Calculated properties

Stillinger-Weber (force field) predicts that ordered Hg0.75Zn0.25Te [#6] (-2.4% axial strain in the [100] direction) has an elastic strain energy of 2.853 meV/atom and a uniaxial stress (+ tensile, − compressive) of -1.146 GPa.